{"formula": "wurtzite InSb", "case": "(11-20) biaxial strain, ε = -0.5%", "xc": "DFT (PBE)", "lowest optical-branch frequency at the BZ center (negative for an imaginary mode) [1/cm]": 28.34}
{"formula": "CsI", "sg": "Fm-3m, #225", "case": "(111) in-plane biaxial strain of +3%, no out-of-plane cell relaxation", "xc": "DFT (PBE)", "E_strain [meV atom⁻¹]": 6.005, "mean in-plane stress σ_∥ (positive = tensile) [GPa]": 0.493}